{"formula": "TeI4", "sg": "I41/amd", "xc": "HSEsol", "remark": "doubtful: the step to a band edge, which was taken from another method's bands, may not hold here", "calculated band gap [eV]": 2.47}
{"formula": "Ge3Si3N8", "sg": "R3", "case": "+3% uniaxial strain along [0001]", "xc": "HSE06 hybrid DFT", "lattice constant a [Å]": 9.290, "lattice constant c [Å]": 5.905, "density [g/cm³]": 4.676, "mean distance to the nearest neighbour [Å]": 1.764, "shortest distance from N to its first shell of neighbours [Å]": 1.740, "longest distance from N to its first shell of neighbours [Å]": 1.870}
{"formula": "hexagonal GaRhPu", "sg": "No. 189", "xc": "HISS", "remark": "not the ground state", "calculated band gap [eV]": 0.00}
{"formula": "Nb2Ru5Ir", "sg": "Pmmm", "xc": "r2SCAN meta-GGA", "volume [Å³/atom]": 14.6}